DFT results

Calculations on the etch step *RuCl3 + *Cl → RuCl4(g) (the Ru is an adatom, and takes Cl from the terrace) on Ru(0001) with 6.0 Cl/nm² on the terrace (in-plane supercell area: 1.01 nm2) with RPBE//r2SCAN+rVV10 (remark: not checked against measurements; a structure isn't fully relaxed; the open-shell product is less sure) yield a net reaction energy after product desorption of 2.04 eV and a ΔE_des of the gaseous product of 2.40 eV.

Calculations on the reaction Mo(CO)* → Mo* + CO* on Mo(110) with r2SCAN+rVV10//rev-vdW-DF2 (remark: this method puts whole depositions too far uphill) yield a Δ_rE for separately adsorbed species of 0.17 eV.

With rev-vdW-DF2, we obtain for the reaction AlH2(acac)* → AlH(acac)* + H* on Cu(111) (acac: acetylacetonate) (remark: this method puts whole depositions too far uphill) a Δ_rE for separately adsorbed species of -0.27 eV.

Calculations on the reaction Ru(PhEt)(Et-chd) → Ru(PhEt)* + Et-chd (Ru(PhEt)(Et-chd) = (1-ethyl-1,4-cyclohexadiene)(ethylbenzene)ruthenium) at a full inhibitor layer of (dimethylamino)trimethylsilane (bound by SiMe3(NMe2) + H* → SiC3H9* + C2H7N; 2.8 per nm²) on OH-terminated amorphous SiO2 (4.1 OH nm⁻²) (1.45 nm² periodic slab model) with r2SCAN+rVV10 (remark: not checked against measurements; one patch of a glass that a learned potential made; other bonds change too; the slab has a lower form) yield a ΔE_r for non-interacting reactants going to non-interacting products of 1.66 eV.

With RPBE//rev-vdW-DF2, we obtain for CH2C(CH)OH(ads) → CH2C(CH)O(ads) + H(ads) on the Rh(111) surface (remark: not checked against measurements) a Δ_rE for separately adsorbed species of 0.27 eV.

Calculations on the reaction O-H* + Hf(NMe2)4 → O-Hf(NMe2)3* + HNMe2 (Hf(NMe2)4 = tetrakis(dimethylamido)hafnium) at a full inhibitor layer of hexanethiol (bound by HexSH + OH* → C6H13S* + H2O; 4.2 per nm²), less one molecule per cell, on OH-terminated amorphous HfO2 (6.7 OH nm⁻²) (1.19 nm² periodic slab model) with rev-vdW-DF2//r2SCAN+rVV10 (remark: not checked against measurements; one patch of a glass that a learned potential made; the separated products may be too high) yield a ΔE_r for non-interacting reactants going to non-interacting products of 0.22 eV.

With r2SCAN+rVV10//rev-vdW-DF2, we obtain for *CH2C(O)CHCHCHCH + *O → *CHCHCHCHC(CH)O + *OH on Ir(211) (remark: not checked against measurements) a Δ_rE for separately adsorbed species of -0.14 eV.